First-principles data

Ti2NbSiC4 [P3m1]
functional: DFT-HSE06
near-Fermi-level density of states (DOS, window half-width ≈ 0.2 eV): 0.407 states/eV per atom

InZn3Ca [I4mm], using the BaZn3In cell parameters
functional: PBEsol+SOC
near-Fermi-level density of states (DOS, window half-width ≈ 0.2 eV): 0.462 states/eV per atom